Computed values

According to r²SCAN, a ScZn/a-HfO2 gate stack (remark: a learned potential made the glass) has a work function of the parted electrode of 3.15 eV and a unrelaxed work of separation of 3.38 J/m².

According to r²SCAN, a Sr/a-Al2O3 gate stack (remark: a learned potential made the glass) has a work function of the parted electrode of 2.54 eV.

At the r²SCAN level, an Ir3Mo/a-HfSiO4 gate stack (remark: a learned potential made the glass) shows a work function of the parted electrode of 4.67 eV and a unrelaxed work of separation of 1.35 J/m².

At the r²SCAN level, an IrTl/a-HfO2 gate stack (remark: a learned potential made the glass) shows a work function of the parted electrode of 3.72 eV and a unrelaxed work of separation of 0.331 J/m².

At the r²SCAN level, Sb on amorphous HfSiO4 (remark: a learned potential made the glass) shows a work function of the parted electrode of 4.27 eV and a unrelaxed work of separation of 0.174 J/m².

According to r²SCAN, a Zr3W/a-Al2O3 gate stack (remark: a learned potential made the glass) has a work function of the parted electrode of 3.34 eV and a unrelaxed work of separation of 3.74 J/m².

According to r²SCAN, Zr3Y on amorphous ZrO2 (remark: a learned potential made the glass) has a work function of the parted electrode of 3.12 eV and a unrelaxed work of separation of 4.22 J/m².

According to r²SCAN, a Sn3Ti/a-Al2O3 gate stack (remark: a learned potential made the glass) has a work function of the parted electrode of 4.14 eV and a unrelaxed work of separation of 0.596 J/m².

At the r²SCAN level, a Bi3Pt/a-ZrO2 gate stack (remark: a learned potential made the glass) shows a work function of the parted electrode of 4.00 eV and a unrelaxed work of separation of 0.163 J/m².

At the r²SCAN level, a Co3Cr/a-ZrO2 gate stack (remark: a learned potential made the glass) shows a work function of the parted electrode of 4.26 eV and a unrelaxed work of separation of 2.23 J/m².

At the r²SCAN level, a Sr/a-ZrO2 gate stack (remark: a learned potential made the glass) shows a work function of the parted electrode of 2.58 eV.

According to r²SCAN, a Mo3La/a-HfO2 gate stack (remark: a learned potential made the glass) has a work function of the parted electrode of 2.85 eV and a unrelaxed work of separation of 2.82 J/m².

At the r²SCAN level, a Hf3Sc/a-HfSiO4 gate stack (remark: a learned potential made the glass) shows a work function of the parted electrode of 3.19 eV and a unrelaxed work of separation of 2.80 J/m².

According to r²SCAN, a Ru3Tc/a-ZrO2 gate stack (remark: a learned potential made the glass) has a work function of the parted electrode of 4.50 eV and a unrelaxed work of separation of 2.28 J/m².

At the r²SCAN level, Hf3Ru on amorphous HfSiO4 (remark: a learned potential made the glass) shows a work function of the parted electrode of 3.36 eV and a unrelaxed work of separation of 2.96 J/m².

According to r²SCAN, a Lu3Ta/a-HfO2 gate stack (remark: a learned potential made the glass) has a work function of the parted electrode of 3.07 eV and a unrelaxed work of separation of 3.94 J/m².